| Compound | Space group | Theory | Remark | Result |
|---|---|---|---|---|
| ordered Cs<sub>0.5</sub>Rb<sub>0.5</sub>AuO | Immm | HSE06 | - | G<sub>VRH</sub> 10.27 GPa; Hill Young's modulus E<sub>H</sub> 27.15 GPa; excess enthalpy over a mechanical mixture of I4/mmm RbAuO and I4/mmm CsAuO 5.445 meV/atom; Poisson's ratio (Voigt–Reuss–Hill average) 0.322; longitudinal wave velocity of the polycrystalline aggregate 2.401 km s⁻¹; transverse elastic wave velocity in the polycrystal 1.229 km s⁻¹ |
| Na2Li2NpO5 | Cm | MACE-MPA-0 (machine-learned potential) | - | G<sub>VRH</sub> 33.58 GPa; Hill Young's modulus E<sub>H</sub> 84.91 GPa; max. Γ phonon freq. (computed cell) 654.3 cm^-1; excess enthalpy over a mechanical mixture of I4/m Na<sub>4</sub>NpO<sub>5</sub> and I4/m Li<sub>4</sub>NpO<sub>5</sub> 23.08 meV/atom; Poisson's ratio (Voigt–Reuss–Hill average) 0.264; longitudinal wave velocity of the polycrystalline aggregate 4.522 km s⁻¹ |
| Cu2In3Ga3P4S4 | I222 | PET-OMAD-S (machine-learned potential) | - | G<sub>VRH</sub> 31.99 GPa; Hill Young's modulus E<sub>H</sub> 83.75 GPa; max. Γ phonon freq. (computed cell) 364.4 cm^-1; excess enthalpy over a mechanical mixture of P-4m2 CuIn<sub>3</sub>P<sub>2</sub>S<sub>2</sub> and P-4m2 CuGa<sub>3</sub>P<sub>2</sub>S<sub>2</sub> 5.959 meV/atom; Poisson's ratio (Voigt–Reuss–Hill average) 0.309; longitudinal wave velocity of the polycrystalline aggregate 5.013 km s⁻¹ |
| Ag<sub>3</sub>CdPt | Cm | PET-OMat-S (machine-learned potential) | - | G<sub>VRH</sub> 27.58 GPa; Hill Young's modulus E<sub>H</sub> 76.03 GPa; max. Γ phonon freq. (computed cell) 151.3 cm^-1; excess enthalpy over a mechanical mixture of I4/m PtAg<sub>4</sub> and I4/m PtCd<sub>4</sub> -43.97 meV/atom; Poisson's ratio (Voigt–Reuss–Hill average) 0.378; longitudinal wave velocity of the polycrystalline aggregate 3.457 km s⁻¹ |
| ordered Sr<sub>0.25</sub>Ca<sub>0.75</sub>PdP | Pmm2 | MACE-MPA-0 (machine-learned potential) | - | G<sub>VRH</sub> 33.59 GPa; Hill Young's modulus E<sub>H</sub> 87.68 GPa; max. Γ phonon freq. (computed cell) 289.2 cm^-1; Poisson's ratio (Voigt–Reuss–Hill average) 0.305; longitudinal wave velocity of the polycrystalline aggregate 4.840 km s⁻¹; transverse elastic wave velocity in the polycrystal 2.562 km s⁻¹ |
| TaSr<sub>2</sub>RbO<sub>5</sub> | Immm | PBEsol | - | G<sub>VRH</sub> 53.89 GPa; Hill Young's modulus E<sub>H</sub> 138.0 GPa; Poisson's ratio (Voigt–Reuss–Hill average) 0.280; longitudinal wave velocity of the polycrystalline aggregate 5.388 km s⁻¹; transverse elastic wave velocity in the polycrystal 2.977 km s⁻¹ |
| BeMgSi<sub>2</sub>As<sub>2</sub>P<sub>2</sub> | C2 | PBEsol | - | G<sub>VRH</sub> 41.71 GPa; Hill Young's modulus E<sub>H</sub> 106.3 GPa; max. Γ phonon freq. (computed cell) 501.0 cm^-1; excess enthalpy over a mechanical mixture of I-4 MgBeSi<sub>2</sub>As<sub>4</sub> and I-4 MgBeSi<sub>2</sub>P<sub>4</sub> 5.148 meV/atom; Poisson's ratio (Voigt–Reuss–Hill average) 0.274; longitudinal wave velocity of the polycrystalline aggregate 6.516 km s⁻¹ |
| CsFrTeCl<sub>6</sub> | F-43m | PET-MAD-S 1.6 (machine-learned potential) | - | G<sub>VRH</sub> 7.47 GPa; Hill Young's modulus E<sub>H</sub> 19.28 GPa; max. Γ phonon freq. (computed cell) 280.0 cm^-1; excess enthalpy over a mechanical mixture of Fm-3m Fr<sub>2</sub>TeCl<sub>6</sub> and Fm-3m Cs<sub>2</sub>TeCl<sub>6</sub> -5.650 meV/atom; Poisson's ratio (Voigt–Reuss–Hill average) 0.290; longitudinal wave velocity of the polycrystalline aggregate 2.500 km s⁻¹ |
| LaLuO<sub>3</sub> (lanthanum lutetium oxide) | P-6m2 | MACE-MPA-0 (machine-learned potential) | - | G<sub>VRH</sub> 29.90 GPa; Hill Young's modulus E<sub>H</sub> 81.03 GPa; single-crystal elastic constant C11 126.7 GPa; single-crystal elastic constant C12 84.80 GPa; single-crystal elastic constant C13 45.05 GPa; single-crystal elastic constant C33 247.6 GPa |
| Cs4TeSSe4 | Cm | MACE-MPA-0 (machine-learned potential) | - | G<sub>VRH</sub> 5.82 GPa; Hill Young's modulus E<sub>H</sub> 14.98 GPa; max. Γ phonon freq. (computed cell) 334.0 cm^-1; Poisson's ratio (Voigt–Reuss–Hill average) 0.287; longitudinal wave velocity of the polycrystalline aggregate 2.210 km s⁻¹; transverse elastic wave velocity in the polycrystal 1.208 km s⁻¹ |
| In<sub>2</sub>Po<sub>5</sub> | C2/m | LDA | - | G<sub>VRH</sub> 12.57 GPa; Hill Young's modulus E<sub>H</sub> 32.40 GPa; Poisson's ratio (Voigt–Reuss–Hill average) 0.289 |
| Mg<sub>6</sub>SSe<sub>5</sub> | C2/m | HSE06 | - | G<sub>VRH</sub> 47.32 GPa; Hill Young's modulus E<sub>H</sub> 115.5 GPa; Poisson's ratio (Voigt–Reuss–Hill average) 0.221; longitudinal wave velocity of the polycrystalline aggregate 5.746 km s⁻¹; transverse elastic wave velocity in the polycrystal 3.439 km s⁻¹; elastic Debye temperature θ<sub>D</sub> 418.7 K |
| ordered In<sub>0.8</sub>Ga<sub>0.2</sub>P<sub>0.4</sub>As<sub>0.6</sub> | C2 | PBEsol | - | G<sub>VRH</sub> 31.58 GPa; Hill Young's modulus E<sub>H</sub> 81.10 GPa; Poisson's ratio (Voigt–Reuss–Hill average) 0.284; Vickers hardness (empirical model) 4.768 GPa; longitudinal wave velocity of the polycrystalline aggregate 4.467 km s⁻¹; transverse elastic wave velocity in the polycrystal 2.453 km s⁻¹ |
| Sn<sub>4</sub>Ni<sub>4</sub>Cu<sub>6</sub>AgIn | C2/m | PET-OMat-S (machine-learned potential) | - | G<sub>VRH</sub> 28.71 GPa; Hill Young's modulus E<sub>H</sub> 78.35 GPa; max. Γ phonon freq. (computed cell) 225.8 cm^-1; Poisson's ratio (Voigt–Reuss–Hill average) 0.365; longitudinal wave velocity of the polycrystalline aggregate 3.886 km s⁻¹; transverse elastic wave velocity in the polycrystal 1.794 km s⁻¹ |
| AuAgCuIn3 | C2/m | MACE-MPA-0 (machine-learned potential) | - | G<sub>VRH</sub> 6.90 GPa; Hill Young's modulus E<sub>H</sub> 19.97 GPa; Poisson's ratio (Voigt–Reuss–Hill average) 0.446; longitudinal wave velocity of the polycrystalline aggregate 2.717 km s⁻¹; transverse elastic wave velocity in the polycrystal 0.848 km s⁻¹; elastic Debye temperature θ<sub>D</sub> 105.0 K |
| Pb<sub>7</sub>Se<sub>6</sub>Te | C2/m | PBEsol | - | G<sub>VRH</sub> 29.22 GPa; Hill Young's modulus E<sub>H</sub> 73.84 GPa; Poisson's ratio (Voigt–Reuss–Hill average) 0.263; longitudinal wave velocity of the polycrystalline aggregate 3.300 km s⁻¹; transverse elastic wave velocity in the polycrystal 1.871 km s⁻¹ |
| Pd<sub>4</sub>Pt<sub>4</sub>Mg | I4/mmm | EAM (force field) | - | G<sub>VRH</sub> 49.08 GPa; Hill Young's modulus E<sub>H</sub> 135.6 GPa; single-crystal elastic constant C11 246.3 GPa; single-crystal elastic constant C12 132.2 GPa; single-crystal elastic constant C13 177.4 GPa; single-crystal elastic constant C33 261.2 GPa |
| Sn<sub>6</sub>GaBa<sub>2</sub> | Fm-3m | PBEsol | - | G<sub>VRH</sub> 9.11 GPa; Hill Young's modulus E<sub>H</sub> 25.26 GPa; single-crystal elastic constant C11 65.31 GPa; single-crystal elastic constant C12 23.23 GPa; single-crystal elastic constant C44 4.79 GPa; Poisson's ratio (Voigt–Reuss–Hill average) 0.387 |
| Ni<sub>4</sub>CoMnMg<sub>2</sub>N<sub>2</sub> | I4/mmm | SevenNet-0 (machine-learned potential) | not the ground state | G<sub>VRH</sub> 24.38 GPa; Hill Young's modulus E<sub>H</sub> 69.14 GPa; max. Γ phonon freq. (computed cell) 575.5 cm^-1; excess enthalpy over a mechanical mixture of P4/mmm MgCoNi<sub>2</sub>N and P4/mmm MgMnNi<sub>2</sub>N 7.067 meV/atom; Poisson's ratio (Voigt–Reuss–Hill average) 0.418; longitudinal wave velocity of the polycrystalline aggregate 5.282 km s⁻¹ |
| AlCr<sub>3</sub>Zn<sub>2</sub>Se<sub>8</sub> | R-3m | MACE-MPA-0 (machine-learned potential) | - | G<sub>VRH</sub> 28.67 GPa; Hill Young's modulus E<sub>H</sub> 75.53 GPa; single-crystal elastic constant C11 113.3 GPa; single-crystal elastic constant C12 51.12 GPa; single-crystal elastic constant C13 43.65 GPa; single-crystal elastic constant C33 116.7 GPa |
| GaAl<sub>2</sub>B<sub>3</sub>N<sub>6</sub> | P31m | PET-OMat-S (machine-learned potential) | - | G<sub>VRH</sub> 129.5 GPa; Hill Young's modulus E<sub>H</sub> 328.5 GPa; max. Γ phonon freq. (computed cell) 1014 cm^-1; excess enthalpy over a mechanical mixture of P3m1 AlBN<sub>2</sub> and P3m1 GaBN<sub>2</sub> -0.629 meV/atom; Poisson's ratio (Voigt–Reuss–Hill average) 0.268; Vickers hardness (empirical model) 19.55 GPa |
| SnNi<sub>2</sub>La<sub>2</sub> | P4/mbm | PET-OMat-S (machine-learned potential) | - | G<sub>VRH</sub> 20.80 GPa; Hill Young's modulus E<sub>H</sub> 56.56 GPa; single-crystal elastic constant C11 83.22 GPa; single-crystal elastic constant C12 57.87 GPa; single-crystal elastic constant C13 58.90 GPa; single-crystal elastic constant C33 86.60 GPa |
| FeCo3Ni2 | P3m1 | SevenNet-0 (machine-learned potential) | - | G<sub>VRH</sub> 63.24 GPa; Hill Young's modulus E<sub>H</sub> 161.9 GPa; single-crystal elastic constant C11 209.1 GPa; single-crystal elastic constant C12 52.79 GPa; single-crystal elastic constant C13 67.38 GPa; single-crystal elastic constant C33 346.4 GPa |
| FeCo4Pd3Pt2 | Pmmm | EAM (force field) | - | G<sub>VRH</sub> 63.93 GPa; Hill Young's modulus E<sub>H</sub> 173.5 GPa; max. Γ phonon freq. (computed cell) 254.0 cm^-1; excess enthalpy over a mechanical mixture of Pmmm FeCo<sub>4</sub>Pt<sub>5</sub> and Pmmm FeCo<sub>4</sub>Pd<sub>5</sub> 8.350 meV/atom; Poisson's ratio (Voigt–Reuss–Hill average) 0.357; longitudinal wave velocity of the polycrystalline aggregate 4.744 km s⁻¹ |